Computed values

amorphous Ga2O3, O atom (bonded to 3 Ga; 2.90 Å from the defect) at an O vacancy (charge 0; the missing O was bonded to 3 Ga; nearest metals Ga at 1.4 Å, Ga at 1.7 Å, Ga at 2.5 Å, Ga at 3.3 Å and Ga at 3.4 Å)
functional: LAK on r2SCAN geometries
remark: such values missed their lab check; a learned potential made the glass
¹⁷O quadrupolar coupling constant C_Q: 5.14 MHz